First-principles data

DFT-PBEsol run on Sc4CoGe8 (space group Pmm2), (113) surface, no spin finished: surface formation energy = 1.14 J m-2
r2SCAN+rVV10 run on Sr3Ga2O6 (space group P1), (001) surface (remark: perhaps lowered by a distortion) finished: surface formation energy = 1.23 J m-2
DFT-r2SCAN run on Hg1 Nd2 O4(100) surface (space group C2/m) finished: surface formation energy = 0.64 J m-2
DFT (LDA) run on Al1 N1 Ti3(001) surface (space group Cmcm) finished: surface formation energy = 2.31 J m-2